| Formula | Symmetry | Case | Functional | Ionization energy [eV] |
|---|---|---|---|---|
| rhombohedral lanthanum oxyfluoride | - | (11-20) slab, 4.0 Å thick | DFT-PBEsol | 5.01 |
| KCaCO3F | P-6m2, #187 | (11-20) slab, 5.2 Å thick | DFT (LDA) | 5.92 |
| BiSbS3 | - | two-dimensional (2D) nanosheet | DFT (LDA) | 6.15 |
| LiBSe2 | P3m1, #156 | (11-20) slab, 7.0 Å thick | DFT (LDA) | 4.95 |
| B3N2P | Imm2, #44 | (1 0 0) slab, 6.9 Å thick | HSE06@PBE | 6.46 |
| InGaSe2 | P-3m1 | sheet, 2 layers | DFT-HSE06 | 5.93 |
| As2STe2 | Cm, #8 | (0 1 0) slab, 3.9 Å thick | DFT-r2SCAN | 5.54 |
| CdBe4S3Se2 | R3m | (11-20) surface, 5.4 Å film | DFT-HSE06 | 6.81 |